DFT results

Calculations on a substitutional Sb impurity at the S site (site 2 of 2) in Zr3S2Se4 (No. 146) (1-in-8 replacement) with PBE+D3(BJ) (remark: doubtful) yield an energy of substitution of 2.86 eV.